Simulation summary

We ran PBEsol + Boltzmann transport with a constant mean free path on intermetallic Zr5Rh2In4 (Pbam) (r2SCAN structure, axes c < a < b) (remark: the same calculation in r2SCAN missed its lab check; so anisotropic that a polycrystal's value can lie far from the mean) and found that its ordinary Hall effect (OHE) coefficient in a weak a-axis magnetic field at 295 K (negative for electrons) is -12.6 ×10⁻¹⁰ m³/C, its low-field Hall coefficient R_0 for H ∥ b at T = 295 K is -7.19 ×10⁻¹⁰ m³/C, its 295 K low-field ordinary Hall coefficient (B along c, electrons negative, holes positive) is -47.5 ×10⁻¹⁰ m³/C and its orientationally averaged weak-field ordinary Hall coefficient at 295 K is -22.4 ×10⁻¹⁰ m³/C.
When L12 ZrRh3 (r2SCAN structure) is calculated with HSE06 + Boltzmann transport with a constant mean free path (remark: the same calculation in r2SCAN missed its lab check), the initial slope dρ_H/dB of the ordinary Hall resistivity at 295 K (negative if electron-like) is 1.36 ×10⁻¹⁰ m³/C.
When the titanium phosphide TiP2 (Pnma) (r2SCAN structure, axes b < a < c) is calculated with PBEsol + Boltzmann transport with a constant mean free path (remark: the same calculation in r2SCAN missed its lab check; so anisotropic that a polycrystal's value can lie far from the mean), the ordinary Hall effect (OHE) coefficient in a weak a-axis magnetic field at 295 K (negative for electrons) is -1.33 ×10⁻¹⁰ m³/C, the low-field Hall coefficient R_0 for H ∥ b at T = 295 K is -21.3 ×10⁻¹⁰ m³/C, the 295 K low-field ordinary Hall coefficient (B along c, electrons negative, holes positive) is -11.0 ×10⁻¹⁰ m³/C and the orientationally averaged weak-field ordinary Hall coefficient at 295 K is -11.2 ×10⁻¹⁰ m³/C.
We ran r²SCAN+SOC + Boltzmann transport with a constant relaxation time on SrZnSb2 (Pnma) (r2SCAN structure, axes b < c < a) (remark: the same calculation in r2SCAN missed its lab check on Hall coefficients for a constant mean free path; without dispersion, so weakly bound layers or chains may lie too far apart; its Fermi surface is small, so slight doping could change this greatly) and found that its ordinary Hall effect (OHE) coefficient in a weak a-axis magnetic field at 295 K (negative for electrons) is -113 ×10⁻¹⁰ m³/C, its low-field Hall coefficient R_0 for H ∥ b at T = 295 K is 438 ×10⁻¹⁰ m³/C, its 295 K low-field ordinary Hall coefficient (B along c, electrons negative, holes positive) is 373 ×10⁻¹⁰ m³/C and its orientationally averaged weak-field ordinary Hall coefficient at 295 K is 233 ×10⁻¹⁰ m³/C.
We ran PBEsol + Boltzmann transport with a constant mean free path on intermetallic SrPdSn3 (I4mm) (r2SCAN structure) (remark: the same calculation in r2SCAN missed its lab check; a component's sign depends on the scattering that is assumed) and found that its ordinary Hall effect (OHE) coefficient in a weak a-axis magnetic field at 295 K (negative for electrons) is -1.42 ×10⁻¹⁰ m³/C, its 295 K low-field ordinary Hall coefficient (B along c, electrons negative, holes positive) is 4.51 ×10⁻¹⁰ m³/C and its orientationally averaged weak-field ordinary Hall coefficient at 295 K is 0.559 ×10⁻¹⁰ m³/C.
When Hf5CuSb3 (P63/mcm) (r2SCAN structure) is calculated with HSE06 + Boltzmann transport with a constant relaxation time (remark: the same calculation in r2SCAN missed its lab check on Hall coefficients for a constant mean free path; so anisotropic that a polycrystal's value can lie far from the mean), the ordinary Hall effect (OHE) coefficient in a weak a-axis magnetic field at 295 K (negative for electrons) is 4.49 ×10⁻¹⁰ m³/C, the 295 K low-field ordinary Hall coefficient (B along c, electrons negative, holes positive) is -19.8 ×10⁻¹⁰ m³/C and the orientationally averaged weak-field ordinary Hall coefficient at 295 K is -3.60 ×10⁻¹⁰ m³/C.
When L12 Ni3Si (r2SCAN structure) is calculated with PBEsol + Boltzmann transport with a constant relaxation time (remark: the same calculation in r2SCAN missed its lab check on Hall coefficients for a constant mean free path; the mean Hall coefficient's sign depends on the scattering that is assumed), the initial slope dρ_H/dB of the ordinary Hall resistivity at 295 K (negative if electron-like) is -8.39 ×10⁻¹⁰ m³/C.
We ran r²SCAN + Boltzmann transport with a constant mean free path on intermetallic MgIn3 (Pm-3m) (r2SCAN structure) (remark: this method missed its lab check; the mean Hall coefficient's sign depends on the scattering that is assumed; the bands' parts of the mean Hall coefficient nearly cancel, so unequal scattering could change even its sign) and found that its initial slope dρ_H/dB of the ordinary Hall resistivity at 295 K (negative if electron-like) is 0.151 ×10⁻¹⁰ m³/C.
We ran HSE06 + Boltzmann transport with a constant relaxation time on B2 ScIr (Pm-3m) (r2SCAN structure) (remark: the same calculation in r2SCAN missed its lab check on Hall coefficients for a constant mean free path) and found that its initial slope dρ_H/dB of the ordinary Hall resistivity at 295 K (negative if electron-like) is 1.01 ×10⁻¹⁰ m³/C.
We ran r²SCAN+SOC + Boltzmann transport with a constant relaxation time on the niobium ruthenium phosphide NbRuP (Pnma) (r2SCAN structure, axes b < a < c) (remark: the same calculation in r2SCAN missed its lab check on Hall coefficients for a constant mean free path; so anisotropic that a polycrystal's value can lie far from the mean) and found that its ordinary Hall effect (OHE) coefficient in a weak a-axis magnetic field at 295 K (negative for electrons) is 1.54 ×10⁻¹⁰ m³/C, its low-field Hall coefficient R_0 for H ∥ b at T = 295 K is -12.0 ×10⁻¹⁰ m³/C, its 295 K low-field ordinary Hall coefficient (B along c, electrons negative, holes positive) is -13.1 ×10⁻¹⁰ m³/C and its orientationally averaged weak-field ordinary Hall coefficient at 295 K is -7.84 ×10⁻¹⁰ m³/C.
We ran PBEsol + Boltzmann transport with a constant relaxation time on intermetallic PtHg4 (Im-3m) (r2SCAN structure) (remark: the same calculation in r2SCAN missed its lab check on Hall coefficients for a constant mean free path) and found that its initial slope dρ_H/dB of the ordinary Hall resistivity at 295 K (negative if electron-like) is 19.5 ×10⁻¹⁰ m³/C.
We ran r²SCAN + Boltzmann transport with a constant mean free path on intermetallic LaMgGa (P-62m) (r2SCAN structure) (remark: this method missed its lab check; the bands' parts of the mean Hall coefficient nearly cancel, so unequal scattering could change even its sign; so anisotropic that a polycrystal's value can lie far from the mean) and found that its ordinary Hall effect (OHE) coefficient in a weak a-axis magnetic field at 295 K (negative for electrons) is -110 ×10⁻¹⁰ m³/C, its 295 K low-field ordinary Hall coefficient (B along c, electrons negative, holes positive) is 110 ×10⁻¹⁰ m³/C and its orientationally averaged weak-field ordinary Hall coefficient at 295 K is -36.6 ×10⁻¹⁰ m³/C.
When the strontium nickel silicide SrNiSi3 (I4mm) (r2SCAN structure) is calculated with LAK + Boltzmann transport with a constant relaxation time (remark: the same calculation in r2SCAN missed its lab check on Hall coefficients for a constant mean free path), the ordinary Hall effect (OHE) coefficient in a weak a-axis magnetic field at 295 K (negative for electrons) is 2.12 ×10⁻¹⁰ m³/C, the 295 K low-field ordinary Hall coefficient (B along c, electrons negative, holes positive) is 2.35 ×10⁻¹⁰ m³/C and the orientationally averaged weak-field ordinary Hall coefficient at 295 K is 2.19 ×10⁻¹⁰ m³/C.
When Heusler LuPd2In is calculated with RPBE + Boltzmann transport with electron-phonon scattering (remark: the same calculation in r2SCAN missed its lab check on Hall coefficients for a constant mean free path; may not be converged; the functionals disagree on the Hall coefficient's sign), the initial slope dρ_H/dB of the ordinary Hall resistivity at 295 K (negative if electron-like) is -0.094 ×10⁻¹⁰ m³/C and the phonon-limited Hall mobility μ_H at 295 K is 0.63 cm² V⁻¹ s⁻¹.
When TaNi2 (I4/mmm) (r2SCAN structure) is calculated with HSE06 + Boltzmann transport with a constant relaxation time (remark: the same calculation in r2SCAN missed its lab check on Hall coefficients for a constant mean free path; the lattice has imaginary phonons at 295 K in one or more functionals), the ordinary Hall effect (OHE) coefficient in a weak a-axis magnetic field at 295 K (negative for electrons) is 2.19 ×10⁻¹⁰ m³/C, the 295 K low-field ordinary Hall coefficient (B along c, electrons negative, holes positive) is 1.75 ×10⁻¹⁰ m³/C and the orientationally averaged weak-field ordinary Hall coefficient at 295 K is 2.05 ×10⁻¹⁰ m³/C.
When the indium tantalum sulfide InTaS2 (P63/mmc) (r2SCAN structure) is calculated with HSE06 + Boltzmann transport with a constant mean free path (remark: the same calculation in r2SCAN missed its lab check; without dispersion, so weakly bound layers or chains may lie too far apart; so anisotropic that a polycrystal's value can lie far from the mean), the ordinary Hall effect (OHE) coefficient in a weak a-axis magnetic field at 295 K (negative for electrons) is 4.37 ×10⁻¹⁰ m³/C, the 295 K low-field ordinary Hall coefficient (B along c, electrons negative, holes positive) is -2.59 ×10⁻¹⁰ m³/C and the orientationally averaged weak-field ordinary Hall coefficient at 295 K is 2.05 ×10⁻¹⁰ m³/C.
When intermetallic ScPdZn (Cmcm) (r2SCAN structure, axes a < c < b) is calculated with r²SCAN+SOC + Boltzmann transport with a constant relaxation time (remark: the same calculation in r2SCAN missed its lab check on Hall coefficients for a constant mean free path; the mean Hall coefficient's sign depends on the scattering that is assumed), the ordinary Hall effect (OHE) coefficient in a weak a-axis magnetic field at 295 K (negative for electrons) is -0.241 ×10⁻¹⁰ m³/C, the low-field Hall coefficient R_0 for H ∥ b at T = 295 K is -0.479 ×10⁻¹⁰ m³/C, the 295 K low-field ordinary Hall coefficient (B along c, electrons negative, holes positive) is -0.666 ×10⁻¹⁰ m³/C and the orientationally averaged weak-field ordinary Hall coefficient at 295 K is -0.462 ×10⁻¹⁰ m³/C.
When intermetallic HgTl (Pm-3m) (r2SCAN structure) is calculated with r²SCAN + Boltzmann transport with a constant relaxation time (remark: this method missed its lab check on Hall coefficients for a constant mean free path), the initial slope dρ_H/dB of the ordinary Hall resistivity at 295 K (negative if electron-like) is -2.32 ×10⁻¹⁰ m³/C.
When intermetallic Li7Sn2 (Cmmm) (r2SCAN structure, axes c < a < b) is calculated with r²SCAN + Boltzmann transport with a constant relaxation time (remark: this method missed its lab check on Hall coefficients for a constant mean free path; a component's sign depends on the scattering that is assumed; so anisotropic that a polycrystal's value can lie far from the mean), the ordinary Hall effect (OHE) coefficient in a weak a-axis magnetic field at 295 K (negative for electrons) is -5.31 ×10⁻¹⁰ m³/C, the low-field Hall coefficient R_0 for H ∥ b at T = 295 K is 0.095 ×10⁻¹⁰ m³/C, the 295 K low-field ordinary Hall coefficient (B along c, electrons negative, holes positive) is -19.4 ×10⁻¹⁰ m³/C and the orientationally averaged weak-field ordinary Hall coefficient at 295 K is -8.21 ×10⁻¹⁰ m³/C.
When the scandium tin boride Sc3SnB (Pm-3m) (r2SCAN structure) is calculated with HSE06 + Boltzmann transport with a constant mean free path (remark: the same calculation in r2SCAN missed its lab check; the mean Hall coefficient's sign depends on the scattering that is assumed), the initial slope dρ_H/dB of the ordinary Hall resistivity at 295 K (negative if electron-like) is -2.72 ×10⁻¹⁰ m³/C.
When CsCl-type LaMg (r2SCAN structure) is calculated with r²SCAN + Boltzmann transport with a constant relaxation time (remark: this method missed its lab check on Hall coefficients for a constant mean free path), the initial slope dρ_H/dB of the ordinary Hall resistivity at 295 K (negative if electron-like) is -1.38 ×10⁻¹⁰ m³/C.
We ran LAK + Boltzmann transport with a constant relaxation time on intermetallic Mg3Hg (R32) (r2SCAN structure) (remark: the same calculation in r2SCAN missed its lab check on Hall coefficients for a constant mean free path; the mean Hall coefficient's sign depends on the scattering that is assumed) and found that its ordinary Hall effect (OHE) coefficient in a weak a-axis magnetic field at 295 K (negative for electrons) is -0.453 ×10⁻¹⁰ m³/C, its 295 K low-field ordinary Hall coefficient (B along c, electrons negative, holes positive) is 2.23 ×10⁻¹⁰ m³/C and its orientationally averaged weak-field ordinary Hall coefficient at 295 K is 0.440 ×10⁻¹⁰ m³/C.
We ran r²SCAN + Boltzmann transport with a constant relaxation time on the scandium rhodium germanide Sc4Rh7Ge6 (Im-3m) (r2SCAN structure) (remark: this method missed its lab check on Hall coefficients for a constant mean free path) and found that its initial slope dρ_H/dB of the ordinary Hall resistivity at 295 K (negative if electron-like) is 0.946 ×10⁻¹⁰ m³/C.
We ran PBEsol + Boltzmann transport with a constant mean free path on CaCuBi (P63/mmc) (r2SCAN structure) (remark: the same calculation in r2SCAN missed its lab check; without dispersion, so weakly bound layers or chains may lie too far apart; its Fermi surface is small, so slight doping could change this greatly; it has a gap, or nearly one, in some functional, so may be no metal; the mean Hall coefficient's sign depends on the scattering that is assumed; so anisotropic that a polycrystal's value can lie far from the mean) and found that its ordinary Hall effect (OHE) coefficient in a weak a-axis magnetic field at 295 K (negative for electrons) is -107 ×10⁻¹⁰ m³/C, its 295 K low-field ordinary Hall coefficient (B along c, electrons negative, holes positive) is -1.95 ×10⁻¹⁰ m³/C and its orientationally averaged weak-field ordinary Hall coefficient at 295 K is -71.8 ×10⁻¹⁰ m³/C.